Computed values

We ran r²SCAN on CuCdAlS3 (Cm) (remark: doubtful) and found that its harmonic mean of the directional hole effective masses is 1.023 m0.
We ran GGA-PBEsol on zinc-blende BePo (F-43m, cubic) and found that its harmonic mean of the directional hole effective masses is 0.180 m0, its isotropic shear modulus μ (Hill approximation) is 32.92 GPa, its Young's modulus (Voigt–Reuss–Hill average) is 81.41 GPa, its elastic stiffness coefficient c11 is 82.98 GPa and its elastic stiffness coefficient c12 is 35.77 GPa.
We ran LAK on Pb4AsI5 (C2/m) and found that its harmonic mean of the directional hole effective masses is 0.276 m0.
We ran LDA on Ra2AsI (R-3m) (remark: doubtful) and found that its harmonic mean of the directional hole effective masses is 1.500 m0.
When ordered PbS0.2Se0.4Te0.4 (I4mm, tetragonal) is calculated with LDA, the harmonic mean of the directional hole effective masses is 0.307 m0.
We ran r²SCAN on a freestanding sheet of CoFCl (P21/m, monoclinic) (thickness of 2 layers) and found that its harmonic mean of the directional hole effective masses is 5.298 m0 and its maximum site-projected spin moment is 2.633 μB.
When ordered Tl2Zn0.5Hg0.5SnS4 (P2, monoclinic) is calculated with GGA-PBEsol, the harmonic mean of the directional hole effective masses is 0.972 m0 and the energy relative to the composition-weighted average of Tl2HgSnS4 and Tl2ZnSnS4 in their C2 forms is 10.10 meV per atom.
When a freestanding sheet of CoCl3 (R-3, rhombohedral) (1L) is calculated with r2SCAN+rVV10, the harmonic mean of the directional hole effective masses is 4.201 m0.
When Cs4TeHI (I4mm) is calculated with GGA-PBEsol (remark: doubtful), the harmonic mean of the directional hole effective masses is 2.044 m0.
We ran r2SCAN+D3(BJ) on a freestanding sheet of CaZnAsCl (R-3m, rhombohedral) (1L) and found that its harmonic mean of the directional hole effective masses is 0.232 m0.
We ran GGA-PBEsol on Rb2TeBr4I2 (I4/m) and found that its harmonic mean of the directional hole effective masses is 1.075 m0, its isotropic shear modulus μ (Hill approximation) is 4.52 GPa, its Young's modulus (Voigt–Reuss–Hill average) is 11.90 GPa, its elastic stiffness coefficient c11 is 17.14 GPa and its elastic stiffness coefficient c12 is 4.68 GPa.
When ordered Zn1.5Cd0.5TaN3 (C2, monoclinic) is calculated with vdW-DF-C09, the harmonic mean of the directional hole effective masses is 1.246 m0.
When RaPtBr3Cl3 (Cm, monoclinic) is calculated with mBEEF, the harmonic mean of the directional hole effective masses is 2.029 m0 and the energy relative to the composition-weighted average of RaPtCl6 and RaPtBr6 in their R-3m forms is 4.489 meV per atom.
When CaAlGeO4F (C2/c, monoclinic) is calculated with r²SCAN, the harmonic mean of the directional hole effective masses is 2.453 m0, the isotropic shear modulus μ (Hill approximation) is 64.29 GPa, the Young's modulus (Voigt–Reuss–Hill average) is 164.5 GPa, the isotropic Poisson ratio (VRH) is 0.280, the longitudinal wave velocity of the polycrystalline aggregate is 7.199 km/s and the S-wave velocity of the polycrystalline material is 3.982 km/s.
When Ca2SiGeO6 (Fm-3m) is calculated with r²SCAN (remark: doubtful), the harmonic mean of the directional hole effective masses is 0.912 m0.
We ran optPBE-vdW on LaCrCl6 (Fm-3m, cubic) and found that its harmonic mean of the directional hole effective masses is 3.244 m0 and its maximum site-projected spin moment is 2.797 μB.
When ordered HfS0.2Se1.6Te0.2 (Cm, monoclinic) is calculated with vdW-DF2, the harmonic mean of the directional hole effective masses is 0.264 m0.
When a freestanding sheet of CrS2 (R3m, rhombohedral) (thickness of 4 layers) is calculated with rVV10, the harmonic mean of the directional hole effective masses is 1.621 m0.
When Li2PtO3 (C2/m, monoclinic) is calculated with r²SCAN (remark: doubtful), the harmonic mean of the directional hole effective masses is 2.183 m0.
We ran GGA-PBEsol on RbKScSbTe4 (P2/m, monoclinic) (remark: doubtful) and found that its harmonic mean of the directional hole effective masses is 0.285 m0.
When ordered Mg0.2Zn0.8Se0.2Te0.8 (Cm, monoclinic) is calculated with PBEsol+D3(BJ), the harmonic mean of the directional hole effective masses is 0.233 m0.
When ordered YSb2O4Br0.5Cl0.5 (I4/mmm, tetragonal) is calculated with GGA-PBEsol, the harmonic mean of the directional hole effective masses is 0.677 m0, the isotropic shear modulus μ (Hill approximation) is 48.10 GPa, the Young's modulus (Voigt–Reuss–Hill average) is 121.0 GPa, the elastic stiffness coefficient c11 is 252.4 GPa, the elastic stiffness coefficient c12 is 44.71 GPa and the elastic stiffness coefficient c13 is 35.43 GPa.
When Ba4SrCa3Te8 (R-3m) is calculated with TM, the harmonic mean of the directional hole effective masses is 0.390 m0.
We ran GGA-PBEsol on BaMnF6 (R-3m, rhombohedral) (remark: doubtful) and found that its harmonic mean of the directional hole effective masses is 5.472 m0.